isolated Ar⁰–Zr⁰ atom pair, lowest electronic state found by scalar-relativistic r2SCAN → energy of the HOMO with the atoms 0.25 Å apart -4.79 eV, energy of the HOMO with the atoms 0.3 Å apart -4.35 eV, energy of the HOMO with the atoms 0.35 Å apart -3.93 eV, energy of the HOMO with the atoms 0.4 Å apart -3.66 eV, energy of the HOMO with the atoms 0.45 Å apart -3.56 eV, energy of the HOMO with the atoms 0.5 Å apart -3.59 eV
isolated O⁰–Bi⁰ atom pair, lowest electronic state found by scalar-relativistic r2SCAN → energy of the HOMO with the atoms 1.1 Å apart -3.74 eV, energy of the HOMO with the atoms 1.2 Å apart -3.59 eV, energy of the HOMO with the atoms 1.3 Å apart -3.60 eV, energy of the HOMO with the atoms 1.4 Å apart -3.72 eV, energy of the HOMO with the atoms 1.5 Å apart -3.89 eV, energy of the HOMO with the atoms 1.6 Å apart -4.09 eV
an isolated pair of neutral Al and Ni atoms, lowest electronic state found by scalar-relativistic r2SCAN → energy of the HOMO with the atoms 1.1 Å apart -3.73 eV, energy of the HOMO with the atoms 1.2 Å apart -3.81 eV, energy of the HOMO with the atoms 1.3 Å apart -3.93 eV, energy of the HOMO with the atoms 1.4 Å apart -4.06 eV, energy of the HOMO with the atoms 1.5 Å apart -4.17 eV, energy of the HOMO with the atoms 1.6 Å apart -4.26 eV
isolated Co⁰–Pb⁰ atom pair, lowest electronic state found by scalar-relativistic r2SCAN → energy of the HOMO with the atoms 1.4 Å apart -3.94 eV, energy of the HOMO with the atoms 1.5 Å apart -4.14 eV, energy of the HOMO with the atoms 1.6 Å apart -3.74 eV, energy of the HOMO with the atoms 1.8 Å apart -4.66 eV, energy of the HOMO with the atoms 2 Å apart -4.83 eV, energy of the HOMO with the atoms 2.2 Å apart -4.82 eV
an isolated pair of neutral Mo and Ru atoms, lowest electronic state found by scalar-relativistic r2SCAN → energy of the HOMO with the atoms 0.7 Å apart -3.94 eV, energy of the HOMO with the atoms 0.8 Å apart -4.25 eV, energy of the HOMO with the atoms 0.9 Å apart -4.12 eV, energy of the HOMO with the atoms 1 Å apart -4.13 eV, energy of the HOMO with the atoms 1.1 Å apart -3.65 eV, energy of the HOMO with the atoms 1.2 Å apart -3.49 eV
an isolated pair of neutral Ni and La atoms, lowest electronic state found by scalar-relativistic r2SCAN → energy of the HOMO with the atoms 0.7 Å apart -2.50 eV, energy of the HOMO with the atoms 0.8 Å apart -2.79 eV, energy of the HOMO with the atoms 0.9 Å apart -2.46 eV, energy of the HOMO with the atoms 1 Å apart -2.60 eV, energy of the HOMO with the atoms 1.1 Å apart -2.78 eV, energy of the HOMO with the atoms 1.2 Å apart -2.89 eV
isolated La⁰–Ir⁰ atom pair, lowest electronic state found by scalar-relativistic r2SCAN → energy of the HOMO with the atoms 0.9 Å apart -3.13 eV, energy of the HOMO with the atoms 1 Å apart -3.40 eV, energy of the HOMO with the atoms 1.1 Å apart -3.34 eV, energy of the HOMO with the atoms 1.2 Å apart -3.24 eV, energy of the HOMO with the atoms 1.3 Å apart -3.17 eV, energy of the HOMO with the atoms 1.4 Å apart -3.13 eV
isolated V⁰–Pd⁰ atom pair, lowest electronic state found by scalar-relativistic r2SCAN → energy of the HOMO with the atoms 1.2 Å apart -3.43 eV, energy of the HOMO with the atoms 1.3 Å apart -3.54 eV, energy of the HOMO with the atoms 1.4 Å apart -3.61 eV, energy of the HOMO with the atoms 1.5 Å apart -3.67 eV, energy of the HOMO with the atoms 1.6 Å apart -3.67 eV, energy of the HOMO with the atoms 1.8 Å apart -3.31 eV
an isolated pair of neutral Cs and Au atoms, lowest electronic state found by scalar-relativistic r2SCAN → energy of the HOMO with the atoms 1.5 Å apart -3.24 eV, energy of the HOMO with the atoms 1.6 Å apart -3.27 eV, energy of the HOMO with the atoms 1.8 Å apart -3.41 eV, energy of the HOMO with the atoms 2 Å apart -3.64 eV, energy of the HOMO with the atoms 2.2 Å apart -3.90 eV, energy of the HOMO with the atoms 2.4 Å apart -4.10 eV
isolated Ru⁰–Pt⁰ atom pair, lowest electronic state found by scalar-relativistic r2SCAN → energy of the HOMO with the atoms 1.5 Å apart -3.80 eV, energy of the HOMO with the atoms 1.6 Å apart -4.13 eV, energy of the HOMO with the atoms 1.8 Å apart -4.57 eV, energy of the HOMO with the atoms 2 Å apart -4.51 eV, energy of the HOMO with the atoms 2.2 Å apart -4.55 eV
isolated W⁰–Os⁰ atom pair, lowest electronic state found by scalar-relativistic r2SCAN → energy of the HOMO with the atoms 1 Å apart -4.51 eV, energy of the HOMO with the atoms 1.1 Å apart -4.34 eV, energy of the HOMO with the atoms 1.2 Å apart -4.22 eV, energy of the HOMO with the atoms 1.3 Å apart -3.13 eV, energy of the HOMO with the atoms 1.4 Å apart -3.35 eV, energy of the HOMO with the atoms 1.5 Å apart -3.54 eV
an isolated pair of neutral Ga and Ir atoms, lowest electronic state found by scalar-relativistic r2SCAN → energy of the HOMO with the atoms 1.4 Å apart -4.56 eV, energy of the HOMO with the atoms 1.5 Å apart -4.33 eV, energy of the HOMO with the atoms 1.6 Å apart -4.98 eV, energy of the HOMO with the atoms 1.8 Å apart -5.19 eV, energy of the HOMO with the atoms 2 Å apart -4.96 eV, energy of the HOMO with the atoms 2.2 Å apart -4.94 eV
isolated Al⁰–Te⁰ atom pair, lowest electronic state found by scalar-relativistic r2SCAN → energy of the HOMO with the atoms 1.1 Å apart -3.45 eV, energy of the HOMO with the atoms 1.2 Å apart -3.68 eV, energy of the HOMO with the atoms 1.3 Å apart -3.96 eV, energy of the HOMO with the atoms 1.4 Å apart -4.29 eV, energy of the HOMO with the atoms 1.5 Å apart -4.64 eV, energy of the HOMO with the atoms 1.6 Å apart -4.96 eV
isolated Nb⁰–Os⁰ atom pair, lowest electronic state found by scalar-relativistic r2SCAN → energy of the HOMO with the atoms 0.35 Å apart -4.84 eV, energy of the HOMO with the atoms 0.4 Å apart -3.08 eV, energy of the HOMO with the atoms 0.45 Å apart -3.10 eV, energy of the HOMO with the atoms 0.5 Å apart -3.11 eV, energy of the HOMO with the atoms 0.6 Å apart -3.32 eV, energy of the HOMO with the atoms 0.7 Å apart -3.45 eV
isolated O⁰–Ni⁰ atom pair, lowest electronic state found by scalar-relativistic r2SCAN → energy of the HOMO with the atoms 0.4 Å apart -6.07 eV, energy of the HOMO with the atoms 0.45 Å apart -5.71 eV, energy of the HOMO with the atoms 0.5 Å apart -5.49 eV, energy of the HOMO with the atoms 0.6 Å apart -5.15 eV, energy of the HOMO with the atoms 0.7 Å apart -4.56 eV, energy of the HOMO with the atoms 0.8 Å apart -4.41 eV
an isolated pair of neutral Ge and Lu atoms, lowest electronic state found by scalar-relativistic r2SCAN → energy of the HOMO with the atoms 0.35 Å apart -5.97 eV, energy of the HOMO with the atoms 0.4 Å apart -5.73 eV, energy of the HOMO with the atoms 0.45 Å apart -6.05 eV, energy of the HOMO with the atoms 0.5 Å apart -5.25 eV, energy of the HOMO with the atoms 0.6 Å apart -4.20 eV, energy of the HOMO with the atoms 0.7 Å apart -4.12 eV
an isolated pair of neutral S and Hg atoms, lowest electronic state found by scalar-relativistic r2SCAN → energy of the HOMO with the atoms 0.3 Å apart -3.69 eV, energy of the HOMO with the atoms 0.35 Å apart -3.35 eV, energy of the HOMO with the atoms 0.4 Å apart -3.03 eV, energy of the HOMO with the atoms 0.45 Å apart -2.81 eV, energy of the HOMO with the atoms 0.5 Å apart -2.63 eV, energy of the HOMO with the atoms 0.6 Å apart -2.57 eV
isolated O⁰–Cl⁰ atom pair, lowest electronic state found by scalar-relativistic r2SCAN → energy of the HOMO with the atoms 0.1 Å apart -2.96 eV, energy of the HOMO with the atoms 0.125 Å apart -3.10 eV, energy of the HOMO with the atoms 0.15 Å apart -3.32 eV, energy of the HOMO with the atoms 0.2 Å apart -3.73 eV, energy of the HOMO with the atoms 0.25 Å apart -3.95 eV, energy of the HOMO with the atoms 0.3 Å apart -4.00 eV
an isolated pair of neutral P and Hg atoms, lowest electronic state found by scalar-relativistic r2SCAN → energy of the HOMO with the atoms 0.25 Å apart -3.79 eV, energy of the HOMO with the atoms 0.3 Å apart -3.74 eV, energy of the HOMO with the atoms 0.35 Å apart -3.04 eV, energy of the HOMO with the atoms 0.4 Å apart -2.54 eV, energy of the HOMO with the atoms 0.45 Å apart -2.23 eV, energy of the HOMO with the atoms 0.5 Å apart -2.06 eV
isolated N⁰–Ne⁰ atom pair, lowest electronic state found by scalar-relativistic r2SCAN → energy of the HOMO with the atoms 2.2 Å apart -8.42 eV, energy of the HOMO with the atoms 2.4 Å apart -8.65 eV, energy of the HOMO with the atoms 2.6 Å apart -8.78 eV
an isolated pair of neutral Na and Rb atoms, lowest electronic state found by scalar-relativistic r2SCAN → energy of the HOMO with the atoms 0.2 Å apart -4.18 eV, energy of the HOMO with the atoms 0.25 Å apart -3.40 eV, energy of the HOMO with the atoms 0.3 Å apart -4.50 eV, energy of the HOMO with the atoms 0.35 Å apart -4.37 eV, energy of the HOMO with the atoms 0.4 Å apart -3.96 eV, energy of the HOMO with the atoms 0.45 Å apart -3.69 eV
isolated Zn⁰–Lu⁰ atom pair, lowest electronic state found by scalar-relativistic r2SCAN → energy of the HOMO with the atoms 2.4 Å apart -3.69 eV, energy of the HOMO with the atoms 2.6 Å apart -3.50 eV, energy of the HOMO with the atoms 2.8 Å apart -3.34 eV
isolated Mn⁰–Rb⁰ atom pair, lowest electronic state found by scalar-relativistic r2SCAN → energy of the HOMO with the atoms 2 Å apart -2.79 eV, energy of the HOMO with the atoms 2.2 Å apart -2.52 eV, energy of the HOMO with the atoms 2.4 Å apart -2.22 eV, energy of the HOMO with the atoms 2.6 Å apart -1.98 eV, energy of the HOMO with the atoms 2.8 Å apart -1.82 eV, energy of the HOMO with the atoms 3 Å apart -1.70 eV
isolated Kr⁰–Zr⁰ atom pair, lowest electronic state found by scalar-relativistic r2SCAN → energy of the HOMO with the atoms 0.7 Å apart -3.54 eV, energy of the HOMO with the atoms 0.8 Å apart -3.49 eV, energy of the HOMO with the atoms 0.9 Å apart -3.49 eV, energy of the HOMO with the atoms 1 Å apart -3.49 eV, energy of the HOMO with the atoms 1.1 Å apart -3.56 eV, energy of the HOMO with the atoms 1.2 Å apart -3.40 eV
isolated P⁰–Fe⁰ atom pair, lowest electronic state found by scalar-relativistic r2SCAN → energy of the HOMO with the atoms 1.8 Å apart -5.12 eV, energy of the HOMO with the atoms 2 Å apart -5.14 eV
isolated Pd⁰–Hg⁰ atom pair, lowest electronic state found by scalar-relativistic r2SCAN → energy of the HOMO with the atoms 0.4 Å apart -4.31 eV, energy of the HOMO with the atoms 0.45 Å apart -4.67 eV, energy of the HOMO with the atoms 0.5 Å apart -4.50 eV, energy of the HOMO with the atoms 0.6 Å apart -5.46 eV, energy of the HOMO with the atoms 0.7 Å apart -5.79 eV, energy of the HOMO with the atoms 0.8 Å apart -6.00 eV
isolated Nb⁰–Ir⁰ atom pair, lowest electronic state found by scalar-relativistic r2SCAN → energy of the HOMO with the atoms 1.4 Å apart -3.55 eV, energy of the HOMO with the atoms 1.5 Å apart -3.62 eV, energy of the HOMO with the atoms 1.6 Å apart -3.70 eV, energy of the HOMO with the atoms 1.8 Å apart -3.89 eV, energy of the HOMO with the atoms 2 Å apart -4.10 eV
isolated Ca⁰–Au⁰ atom pair, lowest electronic state found by scalar-relativistic r2SCAN → energy of the HOMO with the atoms 2.2 Å apart -3.30 eV
isolated Cr⁰–Ni⁰ atom pair, lowest electronic state found by scalar-relativistic r2SCAN → energy of the HOMO with the atoms 0.25 Å apart -5.23 eV, energy of the HOMO with the atoms 0.3 Å apart -5.59 eV, energy of the HOMO with the atoms 0.35 Å apart -4.64 eV, energy of the HOMO with the atoms 0.4 Å apart -5.58 eV, energy of the HOMO with the atoms 0.45 Å apart -5.46 eV, energy of the HOMO with the atoms 0.5 Å apart -5.10 eV
an isolated pair of neutral S and Ta atoms, lowest electronic state found by scalar-relativistic r2SCAN → energy of the HOMO with the atoms 1.2 Å apart -4.17 eV, energy of the HOMO with the atoms 1.3 Å apart -4.29 eV, energy of the HOMO with the atoms 1.4 Å apart -4.21 eV, energy of the HOMO with the atoms 1.5 Å apart -4.05 eV, energy of the HOMO with the atoms 1.6 Å apart -4.04 eV, energy of the HOMO with the atoms 1.8 Å apart -4.25 eV
isolated Al⁰–Br⁰ atom pair, lowest electronic state found by scalar-relativistic r2SCAN → energy of the HOMO with the atoms 0.5 Å apart -1.97 eV, energy of the HOMO with the atoms 0.6 Å apart -1.68 eV, energy of the HOMO with the atoms 0.7 Å apart -2.87 eV, energy of the HOMO with the atoms 0.8 Å apart -3.11 eV, energy of the HOMO with the atoms 0.9 Å apart -3.27 eV, energy of the HOMO with the atoms 1 Å apart -3.48 eV
isolated Ti⁰–Co⁰ atom pair, lowest electronic state found by scalar-relativistic r2SCAN → energy of the HOMO with the atoms 0.5 Å apart -4.30 eV, energy of the HOMO with the atoms 0.6 Å apart -3.01 eV, energy of the HOMO with the atoms 0.7 Å apart -2.88 eV, energy of the HOMO with the atoms 0.8 Å apart -2.98 eV, energy of the HOMO with the atoms 0.9 Å apart -3.11 eV, energy of the HOMO with the atoms 1 Å apart -3.19 eV